GFN1-xTB (tight binding) predicts that Ga4SbP3As2 (Cm) (-1% (001) biaxial strain) has an E_strain of 1.039 meV per atom and a ⟨σ∥⟩ (tension positive) of -0.715 GPa.
GW (G0W0 from PBEsol) gives Mg2ZnO3 (Immm) (+2% biaxial strain in the (010) plane) a calculated lowest direct band-gap energy E_dir of 4.858 eV.